DFT results

Calculations on the molybdenum gallium arsenide MoGaAs in I4mm, no. 107 ((110) in-plane biaxial strain of +1.6%, no out-of-plane cell relaxation) with PW91 yield a DOS within ~0.2 eV of E<sub>F</sub> of 0.235 states/eV per atom and a mean magnitude of the group velocity on the Fermi surface of 3.525 10⁵ m/s.